When the open step along [11-2] on the N-terminated (111) surface of TiN (titanium nitride) in Fm-3m, #225 (unreconstructed, one layer high, from the vicinal (153) surface with terraces 4.5 Å wide, second lowest-energy edge termination in PBEsol at midway chemical potentials, whose least coordinated atom is N with 2 neighbours, stoichiometric) is calculated with LDA on rescaled PBEsol geometries (remark: the same calculation in r2SCAN+rVV10 missed its lab check; may include a rearrangement that the flat terrace's cell can't make; the unreconstructed terrace may be unstable against steps), the E_step per period along the step is 988 meV and the step formation energy β per unit length is 192.9 meV/Å.

We ran RPBE on rescaled PBEsol geometries on the step along [001] on the (110) surface of RuAl in Pm-3m (unreconstructed, one layer high, from the vicinal (430) surface with terraces 14.7 Å wide, second lowest-energy edge termination in PBEsol at midway chemical potentials, whose least coordinated atom is Ru with 8 neighbours, with 0.5 fewer Al atoms per period than the crystal and its terraces would have) (remark: the same calculation in r2SCAN+rVV10 missed its lab check; the unreconstructed terrace may be unstable against steps) and found that its ledge energy per edge period with μ at the mean of its pure-element bounds is 1142 meV, its ledge energy per unit length at the centre of the chemical potential window set by the pure elements is 378.2 meV/Å, its step energy per repeat unit under Ru-rich conditions (Δμ_Ru = 0 relative to elemental Ru) is 828 meV and its step energy per repeat unit under Al-rich conditions (Δμ_Al = 0 relative to elemental Al) is 1457 meV.